Formula  Space group  Method  Result
Ba2Co(SO3)3  P-1  Boltzmann equation in r2SCAN+U  share of the lattice thermal conductivity that is tunnelling between modes at 300 K by the Boltzmann equation in r2SCAN+U 26.07 %; mean width of the phonons, as a share of their frequency, in r2SCAN+U at 300 K 4.5 %
ZrVO4  P2/c  Boltzmann equation in r2SCAN+U  share of the lattice thermal conductivity that is tunnelling between modes at 300 K by the Boltzmann equation in r2SCAN+U 5.77 %
rutile-type CoF2  -  Boltzmann equation in r2SCAN+U  share of the lattice thermal conductivity that is tunnelling between modes at 300 K by the Boltzmann equation in r2SCAN+U 3.12 %; mean width of the phonons, as a share of their frequency, at 300 K by the Boltzmann equation in r2SCAN+U 2.36 %
monoclinic Cu2ScO4  C2/c  Boltzmann equation in r2SCAN+U  share of the lattice thermal conductivity that is tunnelling between modes at 300 K by the Boltzmann equation in r2SCAN+U 3.00 %; mean width of the phonons, as a share of their frequency, in r2SCAN+U at 300 K 1.1 %
orthorhombic Cu3VO6  Cmc21  Boltzmann equation in r2SCAN+U  share of the lattice thermal conductivity that is tunnelling between modes at 300 K by the Boltzmann equation in r2SCAN+U 33.00 %; mean width of the phonons, as a share of their frequency, at 300 K by the Boltzmann equation in r2SCAN+U 7.00 %
delafossite CuFeO2  R-3m  Boltzmann equation in r2SCAN+U  share of the lattice thermal conductivity that is tunnelling between modes at 300 K by the Boltzmann equation in r2SCAN+U 0.69 %; mean width of the phonons, as a share of their frequency, at 300 K by the Boltzmann equation in r2SCAN+U 2.04 %
orthorhombic MnGa2O4  Imma  Boltzmann equation in r2SCAN+U  share of the lattice thermal conductivity that is tunnelling between modes at 300 K by the Boltzmann equation in r2SCAN+U 2.82 %; mean width of the phonons, as a share of their frequency, at 300 K by the Boltzmann equation in r2SCAN+U 1.91 %
triclinic CrVMoO7  P-1  Boltzmann equation in r2SCAN+U  share of the lattice thermal conductivity that is tunnelling between modes at 300 K by the Boltzmann equation in r2SCAN+U 18.07 %; mean width of the phonons, as a share of their frequency, at 300 K by the Boltzmann equation in r2SCAN+U 2.84 %
3R-CuGaO2  -  Boltzmann equation in r2SCAN+U  share of the lattice thermal conductivity that is tunnelling between modes at 300 K by the Boltzmann equation in r2SCAN+U 0.54 %; ratio of the best direction's lattice thermal conductivity to the worst's at 300 K by the Boltzmann equation in r2SCAN+U 1.69; lattice thermal conductivity in its worst direction at 300 K by the Boltzmann equation in r2SCAN+U 23.17 W/(m K); mean width of the phonons, as a share of their frequency, at 300 K by the Boltzmann equation in r2SCAN+U 1.83 %; mean lattice thermal conductivity at 300 K by the Boltzmann equation in r2SCAN+U 28.46 W/(m K); mean lattice thermal conductivity in r2SCAN+U at 300 K in grains of 20 nm 7.84 W/(m K)
rhombohedral BaNi2(AsO4)2  R-3  Boltzmann equation in r2SCAN+U  share of the lattice thermal conductivity that is tunnelling between modes at 300 K by the Boltzmann equation in r2SCAN+U 7.78 %; mean width of the phonons, as a share of their frequency, in r2SCAN+U at 300 K 2.1 %
triclinic BiMnVO5  P-1  Boltzmann equation in r2SCAN+U  share of the lattice thermal conductivity that is tunnelling between modes at 300 K by the Boltzmann equation in r2SCAN+U 9.77 %; mean width of the phonons, as a share of their frequency, in r2SCAN+U at 300 K 3.0 %
NiV3O8  P1  Boltzmann equation in r2SCAN+U  share of the lattice thermal conductivity that is tunnelling between modes at 300 K by the Boltzmann equation in r2SCAN+U 11.86 %; mean width of the phonons, as a share of their frequency, at 300 K by the Boltzmann equation in r2SCAN+U 3.26 %
fingerite (Cu11V6O26)  -  Boltzmann equation in r2SCAN+U  share of the lattice thermal conductivity that is tunnelling between modes at 300 K by the Boltzmann equation in r2SCAN+U 33.45 %; mean width of the phonons, as a share of their frequency, at 300 K by the Boltzmann equation in r2SCAN+U 3.92 %
Bi2Fe4O9  Pbam  Boltzmann equation in r2SCAN+U  share of the lattice thermal conductivity that is tunnelling between modes at 300 K by the Boltzmann equation in r2SCAN+U 12.23 %; mean width of the phonons, as a share of their frequency, in r2SCAN+U at 300 K 3.0 %
Sr4Cu2O7  P21/c  Boltzmann equation in r2SCAN+U  share of the lattice thermal conductivity that is tunnelling between modes at 300 K by the Boltzmann equation in r2SCAN+U 10.00 %; ratio of the best direction's lattice thermal conductivity to the worst's at 300 K by the Boltzmann equation in r2SCAN+U 1.34; lattice thermal conductivity in its worst direction at 300 K by the Boltzmann equation in r2SCAN+U 3.31 W/(m K); mean width of the phonons, as a share of their frequency, at 300 K by the Boltzmann equation in r2SCAN+U 2.90 %; mean lattice thermal conductivity at 300 K by the Boltzmann equation in r2SCAN+U 3.77 W/(m K)
monoclinic CrVO4  C2/m  Boltzmann equation in r2SCAN+U  share of the lattice thermal conductivity that is tunnelling between modes at 300 K by the Boltzmann equation in r2SCAN+U 5.62 %; mean width of the phonons, as a share of their frequency, at 300 K by the Boltzmann equation in r2SCAN+U 2.11 %
orthorhombic ordered W0.5Mo0.5O2  Cmmm  Boltzmann equation in r2SCAN+U  share of the lattice thermal conductivity that is tunnelling between modes at 300 K by the Boltzmann equation in r2SCAN+U 0.56 %; mean width of the phonons, as a share of their frequency, in r2SCAN+U at 300 K 0.9 %
orthorhombic Ca2PN3  Cmce  Boltzmann equation in r2SCAN+U+rVV10  share of the lattice thermal conductivity that is tunnelling between modes at 300 K by the Boltzmann equation in r2SCAN+U 5.45 %; lattice thermal conductivity in its worst direction at 300 K by the Boltzmann equation in r2SCAN+U 6.98 W/(m K); ratio of the best direction's lattice thermal conductivity to the worst's at 300 K by the Boltzmann equation in r2SCAN+U 1.43; mean width of the phonons, as a share of their frequency, at 300 K by the Boltzmann equation in r2SCAN+U 1.30 %; mean lattice thermal conductivity in r2SCAN+U with dispersion forces at 300 K 8.19 W/(m K)
K2NiO2  I4/mmm  Boltzmann equation in r2SCAN+U  share of the lattice thermal conductivity that is tunnelling between modes at 300 K by the Boltzmann equation in r2SCAN+U 4.97 %; mean width of the phonons, as a share of their frequency, at 300 K by the Boltzmann equation in r2SCAN+U 3.86 %
triclinic Cu2Zn3Sb4O16  P1  Boltzmann equation in r2SCAN+U  share of the lattice thermal conductivity that is tunnelling between modes at 300 K by the Boltzmann equation in r2SCAN+U 40.63 %; ratio of the best direction's lattice thermal conductivity to the worst's at 300 K by the Boltzmann equation in r2SCAN+U 2.09; lattice thermal conductivity in its worst direction at 300 K by the Boltzmann equation in r2SCAN+U 0.84 W/(m K); mean width of the phonons, as a share of their frequency, at 300 K by the Boltzmann equation in r2SCAN+U 5.21 %; mean lattice thermal conductivity at 300 K by the Boltzmann equation in r2SCAN+U 1.36 W/(m K)
n = 3 Ruddlesden-Popper Ca4Ti3O10  -  Boltzmann equation in r2SCAN+U+rVV10  share of the lattice thermal conductivity that is tunnelling between modes at 300 K by the Boltzmann equation in r2SCAN+U 37.15 %; mean width of the phonons, as a share of their frequency, at 300 K by the Boltzmann equation in r2SCAN+U 3.28 %
orthorhombic Sr3Cu2O5  Immm  Boltzmann equation in r2SCAN+U  share of the lattice thermal conductivity that is tunnelling between modes at 300 K by the Boltzmann equation in r2SCAN+U 5.53 %; mean width of the phonons, as a share of their frequency, at 300 K by the Boltzmann equation in r2SCAN+U 2.27 %
Mg2FeTa2O8  C2/c  Boltzmann equation in r2SCAN+U  share of the lattice thermal conductivity that is tunnelling between modes at 300 K by the Boltzmann equation in r2SCAN+U 11.00 %; mean width of the phonons, as a share of their frequency, at 300 K by the Boltzmann equation in r2SCAN+U 1.70 %
alpha-Cu3V2O8  P-1  Boltzmann equation in r2SCAN+U  share of the lattice thermal conductivity that is tunnelling between modes at 300 K by the Boltzmann equation in r2SCAN+U 15.00 %; mean width of the phonons, as a share of their frequency, in r2SCAN+U at 300 K 3.9 %
monoclinic Li2NiMnTi2O8  C2/m  Boltzmann equation in r2SCAN+U  share of the lattice thermal conductivity that is tunnelling between modes at 300 K by the Boltzmann equation in r2SCAN+U 8.00 %; mean width of the phonons, as a share of their frequency, at 300 K by the Boltzmann equation in r2SCAN+U 3.40 %
orthorhombic GaSbO4  Cmmm  Boltzmann equation in r2SCAN+U  share of the lattice thermal conductivity that is tunnelling between modes at 300 K by the Boltzmann equation in r2SCAN+U 0.69 %; ratio of the best direction's lattice thermal conductivity to the worst's at 300 K by the Boltzmann equation in r2SCAN+U 2.34; lattice thermal conductivity in its worst direction at 300 K by the Boltzmann equation in r2SCAN+U 18.95 W/(m K); mean width of the phonons, as a share of their frequency, at 300 K by the Boltzmann equation in r2SCAN+U 0.93 %; mean lattice thermal conductivity at 300 K by the Boltzmann equation in r2SCAN+U 33.29 W/(m K); mean lattice thermal conductivity in r2SCAN+U at 300 K in grains of 20 nm 10.32 W/(m K)
orthorhombic MgMo2O5  Cmcm  Boltzmann equation in r2SCAN+U  share of the lattice thermal conductivity that is tunnelling between modes at 300 K by the Boltzmann equation in r2SCAN+U 6.95 %; mean width of the phonons, as a share of their frequency, in r2SCAN+U at 300 K 3.0 %
Mg2Ti3O8  P63mc  Boltzmann equation in r2SCAN+U  share of the lattice thermal conductivity that is tunnelling between modes at 300 K by the Boltzmann equation in r2SCAN+U 18.86 %; mean width of the phonons, as a share of their frequency, at 300 K by the Boltzmann equation in r2SCAN+U 5.13 %; mean lattice thermal conductivity in r2SCAN+U at 300 K 5.00 W/(m K)
Hg2W3O8  P63mc  Boltzmann equation in r2SCAN+U  share of the lattice thermal conductivity that is tunnelling between modes at 300 K by the Boltzmann equation in r2SCAN+U 14.57 %; ratio of the lattice thermal conductivity in r2SCAN+U at 300 K in the best direction to that in the worst 1.29; lattice thermal conductivity in r2SCAN+U at 300 K in the worst direction 1.77 W/(m K); mean width of the phonons, as a share of their frequency, in r2SCAN+U at 300 K 2.3 %; mean lattice thermal conductivity at 300 K by the Boltzmann equation in r2SCAN+U 2.11 W/(m K)
NiMnSb2O6  C2/c  Boltzmann equation in r2SCAN+U  share of the lattice thermal conductivity that is tunnelling between modes at 300 K by the Boltzmann equation in r2SCAN+U 7.63 %; mean width of the phonons, as a share of their frequency, at 300 K by the Boltzmann equation in r2SCAN+U 2.01 %
monoclinic AuAsO4  C2/c  Boltzmann equation in r2SCAN+U  share of the lattice thermal conductivity that is tunnelling between modes at 300 K by the Boltzmann equation in r2SCAN+U 2.80 %; ratio of the best direction's lattice thermal conductivity to the worst's at 300 K by the Boltzmann equation in r2SCAN+U 3.13; lattice thermal conductivity in its worst direction at 300 K by the Boltzmann equation in r2SCAN+U 3.99 W/(m K); mean width of the phonons, as a share of their frequency, in r2SCAN+U at 300 K 1.5 %; mean lattice thermal conductivity in r2SCAN+U at 300 K 8.67 W/(m K)
monoclinic AlCrCl6  C2  Boltzmann equation in r2SCAN+U+rVV10  share of the lattice thermal conductivity that is tunnelling between modes at 300 K by the Boltzmann equation in r2SCAN+U 1.96 %; mean width of the phonons, as a share of their frequency, in r2SCAN+U with dispersion forces at 300 K 1.1 %